crystal & space group & system & functional & remark & result \\
\hline
Ta2C & P-3m1 & dissolved Ga, rich limits set by the pure elements or spontaneous vacancies, ignoring other compounds & optB86b-vdW on r2SCAN geometries & the same calculation in r2SCAN missed its lab check & Ta-rich equilibrium activation enthalpy of diffusion via V_Ta, with its most stable site as the zero of energy 8.22 eV; equilibrium activation energy Q for diffusion via Ta vacancies in the C-rich limit, measured from its lowest-energy site 7.22 eV \\
Ti2CN & I41/amd & In on N's site, an ordered alloy & RPBE on r2SCAN geometries & not checked against measurements & In impurity formation energy, referenced to bulk In and N$_2$ 9.07 eV \\